V substituting for Ti (site 2 of 2) in Bi2Ti4O11 (C2/m) (1 in 8) was studied in LDA+U, where its calculated highest occupied to lowest unoccupied eigenvalue gap equals 1.599 eV.
A (11-20) film of VO (about 9 Å thick) was studied in rMS-RPBEl (remark: doubtful), where its spin polarization near the Fermi level equals 1.51 % and its largest local spin magnetic moment μ<sub>spin</sub> equals 1.962 μ_B.
Bi replacing S in ordered Cs<sub>1.5</sub>K<sub>0.5</sub>S (P-4m2, no. 115) (1 in 8) was studied in AM05, where its M<sub>tot</sub> per cell equals 1.001 μ_B.
A free-standing 2D crystal of 1T-calcium iodide (4 layers) was studied in GW (G₀W₀@PBEsol), where its calculated minimum direct energy gap equals 6.349 eV.
Within BEEF-vdW, Ge substituting for As in Pt5GaAs (P4/mmm) (1 in 4) (remark: doubtful: it includes the strain energy of another functional's geometry) is found to have a substitution energy of -0.52 eV.
Within r²SCAN+D3(BJ)-ATM+SOC, ZrTi2N (Cmmm) is found to have a DOS within ~0.4 eV of E<sub>F</sub> of 0.551 states/eV per atom.
The (10-10) surface of Al3 Ru1 Sc3 Sn2 (P-62m, no. 189) (18.0 Å film) was studied in HISS, where its work function φ equals 3.53 eV.
Ca replacing In in indium monosulfide (InS) (Pnnm, no. 58) (1 in 16) was studied in r²SCAN+D3(BJ)-ATM (remark: doubtful: it relaxed to a cell whose proportions differ from the given one's by over 8%), where its substitution energy equals -1.45 eV.
Zn replacing Be (11-fold site) in tetraberyllium boride (Be<sub>4</sub>B) (P4/nmm, no. 129) (6.25% Zn) was studied in HSE06, where its DOS within ~0.4 eV of E<sub>F</sub> equals 0.085 states/eV per atom.
The (010) surface of RbBi2Br7 (P-1) (9.1 Å film) was studied in HSE06, where its valence band maximum below the vacuum level equals 7.49 eV.
Within r²SCAN+rVV10, Sr2Pb4I11Br (Pm) is found to have a bulk modulus B of 13 GPa.
The (1 0 0) surface of Mg2 O3 Sr1 (Immm, no. 71) (10.0 Å film) was studied in HISS+SOC, where its calculated minimum direct energy gap equals 4.327 eV.
Within optPBE-vdW, WCoPt2 (Cmcm) is found to have a magnetic moment per atom of 0.11 μB per atom.
Within HSE06, the (0 1 0) surface of Ba1 Br2 Hg1 O2 Pb1 (Cm, no. 8) (8.2 Å film) is found to have a mean nearest-neighbour distance of 2.430 Å, a separation of the film's two opposite outermost atomic planes of 7.402 Å and a minimum distance between any two atoms of 1.972 Å.
The (1 1 0) surface of F6 Pd1 Tl2 (Fm-3m, no. 225) (6.0 Å film) was studied in r²SCAN, where its valence band maximum below the vacuum level equals 7.64 eV.
Within LDA, Ge replacing Sb (site 1 of 2) in Al1 In6 P5 Sb2 (P1, no. 1) (1 in 4) (remark: doubtful) is found to have a M<sub>tot</sub> per cell of 0.216 μ_B and a largest local spin magnetic moment μ<sub>spin</sub> of 0.079 μ_B.
The (10-10) surface of Pd6 Sc1 Sn2 (P-62m, no. 189) (6.5 Å film) was studied in HSE06, where its calculated energy gap equals 0.00 eV.
Within PBEsol, the (11-20) surface of ordered Mg<sub>0.5</sub>Hg<sub>0.5</sub>Te (P3m1, no. 156) (6.9 Å film) is found to have a valence band maximum below the vacuum level of 5.44 eV.
A sheet of PbI2 (P3m1) (4 layers) was studied in rVV10, where its valence band maximum below the vacuum level equals 6.22 eV.
ordered Ba<sub>2</sub>Si<sub>0.5</sub>Ge<sub>0.5</sub> (R-3m, no. 166) was studied in PET-MAD-S 1.6 (machine-learned potential), where its ΔH<sub>f</sub> equals -0.56 eV atom⁻¹.
Cd substituting for Cu in CoCuF6 (C2/m) (1 in 4) was studied in r²SCAN, where its M<sub>tot</sub> per cell equals 23 μ_B and its largest local spin magnetic moment μ<sub>spin</sub> equals 3.355 μ_B.
The (10-10) surface of Nb1 P3 Ta2 (R32, no. 155) (6.6 Å film) was studied in r²SCAN, where its specific surface energy equals 2.58 J m⁻².
Within HSE06, Sr replacing K in potassium cyanamide (K<sub>2</sub>CN<sub>2</sub>) (C2/m, no. 12) (1 in 14) (remark: doubtful: the cell isn't fully relaxed) is found to have a substitution energy of 0.98 eV.
The (1 0 0) surface of As2 Co4 Hf1 (P4<sub>2</sub>/mnm, no. 136) (3.5 Å film) was studied in HISS (remark: doubtful), where its work function φ equals 4.75 eV.
W3GeSi5 (Fmm2) was studied in optB86b-vdW, where its DOS within ~0.4 eV of E<sub>F</sub> equals 0.143 states/eV per atom.
Al substituting for C in Y2CN2O2 (P63/mmc) (1 in 6) was studied in r²SCAN+rVV10, where its M<sub>tot</sub> per cell equals 0.955 μ_B and its largest local spin magnetic moment μ<sub>spin</sub> equals 0.148 μ_B.
Co1 H6 Li1 Na2 (P-3m1, no. 164) was studied in LDA, where its calculated energy gap equals 1.56 eV.
A neutral Mg-on-Pd antisite (site 5 of 5) in Mg3Pd12Al (P4/mmm) (32-atom cell) was studied in r²SCAN+rVV10, where its DOS within ~0.4 eV of E<sub>F</sub> equals 0.670 states/eV per atom.
Within r²SCAN+D4, a free-standing 2D crystal of 12H polytype of cadmium iodide (P-3m1, no. 164) (1 layer) is found to have a CBM depth below vacuum of 3.74 eV.
Within DD-RSH-CAM, Mg replacing W in tetragonal tungsten trioxide (P4/ncc, no. 130) (1 in 8) (remark: doubtful) is found to have a M<sub>tot</sub> per cell of 4 μ_B.
Within PET-OMAD-S (machine-learned potential), a neutral C vacancy defect (site 3 of 5) in C5 Nb1 Si3 W1 (P3m1, no. 156) (40-atom cell, from the pure elements) is found to have an E<sub>form</sub> of 2.53 eV.
The (11-20) surface of Ba2AuN (R-3m) (18.0 Å film) was studied in HSE06, where its specific surface energy equals 0.39 J m⁻².